Simulation summary

1. beta1-V2H: DFT-r2SCAN average volume per atom 9.5 Å³/atom
2. Cs4Cu2PdS6 [P-1]: DFT-r2SCAN density 4.15 g cm⁻³, decomposition energy (negative if stable) 59 meV atom⁻¹, cohesive energy per atom 3.33 eV per atom
3. Li4ZrPt3Au2 [P4/mmm]: DFT-r2SCAN solar absorption efficiency of a flat surface 34 %, plasmonic figure of merit −ε′/ε″ at 633 nm 0.49, reflectance at 633 nm 61 %, luminous transmittance in daylight (10 nm film) 29 %, 633 nm reflectivity contrast between light polarizations 14 points, plasma frequency anisotropy ωp,mid/ωp,max along the principal axes 0.89
4. NbOs3 [#194]: PBEsol, quasi-harmonic to first order average linear thermal expansion coefficient at 300 K (PBEsol) 6.8 10⁻⁶/K, average αL (PBEsol, 300–1000 K) 7.2 10⁻⁶/K, average Grüneisen parameter at 300 K (PBEsol) 2.55
5. KMg2InCl6 [#11]: the Bethe-Salpeter equation (on r2SCAN's bands) BSE-calculated electron–hole binding energy of the lowest-lying spin-singlet exciton 0.807 eV, first bright exciton energy above S1 122 meV, total oscillator strength f_tot of the first bright exciton 2.12 per nm³, lowest bright exciton oscillator strength for optimally polarised light 6.4 per nm³, lowest-exciton singlet-triplet energy gap ΔEST 1387.9 meV
6. Ge2TeI2 [#166]: DFT-r2SCAN electronic dielectric constant 13.64
7. Hf2Si [#140]: DFT-r2SCAN average volume per atom 18.5 Å³/atom
8. NaAgAl [#63]: DFT-r2SCAN resistivity ρ at 300 K 10.7 uOhm cm
9. Rb3TlCl4 [#123]: r2SCAN+rVV10 (remark: without LO-TO splitting) highest-frequency Γ mode without LO–TO splitting 168 cm⁻¹
10. LiCaCeIr3 [#160]: DFT-r2SCAN E_f -0.54 eV per atom
11. Gd2MgFeO6 [#148]: r2SCAN+U density 7.48 g cm⁻³, decomposition energy (negative if stable) 70 meV atom⁻¹
12. ThMgSn [#139]: DFT-r2SCAN density 7.63 g cm⁻³, decomposition energy (negative if stable) -77 meV atom⁻¹, cohesive energy per atom 4.17 eV per atom, electronic DOS g(EF) 0.37 per eV per atom